Calculated properties

We ran DFT (PBEsol) on a (11-20)-oriented surface of LiMgH3 (lithium magnesium hydride) (space group R-3) (film 5.0 angstroms in thickness) and found that its calculated VBM–CBM gap is 2.6 eV.
We ran HSE12 on Sr5CaO6 (strontium calcium oxide) (space group C2/m) and found that its calculated VBM–CBM gap is 5.3 eV.
When CoNiGe (cobalt nickel germanide) (space group Pmc2_1) is calculated with hybrid DFT (HSE06), the calculated VBM–CBM gap is 0.0 eV.
When the (110) surface of NbRh4Al5 (space group P4/mmm) (4.2 Å film) is calculated with hybrid DFT (HSE06), the calculated VBM–CBM gap is 0.0 eV.
We ran WC on AgF3 (space group Pnma) and found that its calculated VBM–CBM gap is 0.0 eV.
When the (110) surface of Sc5Ru4Rh (space group P4/mmm) (6.7 Å film) is calculated with r2SCAN+SOC, the calculated VBM–CBM gap is 0.0 eV.
We ran DFT-LDA on D03 WTa3 (space group Fm-3m) and found that its calculated VBM–CBM gap is 0.0 eV.
We ran DFT (PBEsol) on a (100) film of CaAu2GaAl (about 8 Å thick, with Mg for the outermost Al) and found that its calculated VBM–CBM gap is 0.0 eV.
We ran HISS on a (100)-oriented surface of CaNiGe (calcium nickel germanide) (space group P4/nmm) (film 8.3 angstroms in thickness) and found that its calculated VBM–CBM gap is 0.0 eV.
We ran rev-vdW-DF2 on BiSb3S2Se2Te2 (space group Pm) (remark: doubtful: the gap is so narrow that the bands may be crossed or inverted) and found that its calculated VBM–CBM gap is 0.0 eV.
When Co2Zn2SnSi (space group Amm2) is calculated with rSCAN, the calculated VBM–CBM gap is 0.0 eV.
We ran HSEsol on Mg2CdZn3S6 (magnesium cadmium zinc sulfide) (space group P31m) and found that its calculated VBM–CBM gap is 3.3 eV.
We ran optB88-vdW on a thin (110)-oriented layer of Zr-Mn-Rh compound Zr2MnRh (around 11 Å in thickness) and found that its calculated VBM–CBM gap is 0.0 eV.
When a (010)-oriented surface of BeHg4Te5 (beryllium mercury telluride) (space group Cm) (film 6.7 angstroms in thickness) is calculated with hybrid DFT (HSE06), the calculated VBM–CBM gap is 1.6 eV.
When Cs2ClF (space group P4/mmm) is calculated with hybrid DFT (HSE06), the calculated VBM–CBM gap is 6.4 eV.
When the Pt-Ag-Hg-Cu compound PtAgHg3Cu3 (space group Pmmm) is calculated with hybrid DFT (HSE06), the calculated VBM–CBM gap is 0.0 eV.
When Co2PdNi2 (space group I4/mmm) is calculated with PBEsol+DMFT, the calculated VBM–CBM gap is 0.0 eV.
We ran DFT (r2SCAN) on Nb2CuAl3 (space group R-3m) and found that its calculated VBM–CBM gap is 0.0 eV.
We ran DFT-LDA on the (100) surface of Ag2SiS3 (space group Cmc21) (17.1 Å film) and found that its calculated VBM–CBM gap is 1.5 eV.
When a (010)-oriented surface of Mg2C3 (magnesium carbide) (space group C2/m) (film 14.0 angstroms in thickness) is calculated with hybrid DFT (HSE06), the calculated VBM–CBM gap is 2.5 eV.
When YCuW2O8 (yttrium copper tungsten oxide) (space group P-1) is calculated with DFT (PBEsol), the calculated VBM–CBM gap is 1.2 eV.
When a (100)-oriented surface of CaPdMnGe2 (calcium palladium manganese germanide) (space group I-4m2) (film 6.2 angstroms in thickness) is calculated with PBEsol+DMFT, the calculated VBM–CBM gap is 0.0 eV.
We ran GW (G0W0 from r2SCAN) on BaSrSi (barium strontium silicide) (space group Pnma) and found that its calculated VBM–CBM gap is 0.4 eV.
We ran MVS on TiNbPdZn (space group P4mm) and found that its calculated VBM–CBM gap is 0.0 eV.